Computed values

[ωB97M-V//ωB97X-D3(BJ)] the gas-phase dissociation TiCp2Cl2⁻ → TiCp2Cl⁻ + Cl (remark: not checked against measurements): ΔE_diss(0 K) = 4.20 eV
[ωB97M-V//ωB97X-D3(BJ)] gas-phase dissociation SiI(NMe2)2⁻ → Si(NMe2)2 + I⁻ (remark: not checked against measurements): ΔE_diss(0 K) = 0.52 eV
[ωB97M-V//ωB97X-D3(BJ)] gas-phase fragmentation of the InF₂(NH₂)⁻ anion to F⁻ and neutral InF(NH₂) (remark: not checked against measurements): ΔE_diss(0 K) = 2.95 eV
[ωB97M-V//ωB97X-D3(BJ)] NbBr₃⁺ + Br dissociation pathway of isolated NbBr₄⁺ (remark: not checked against measurements): ΔE_diss(0 K) = 3.55 eV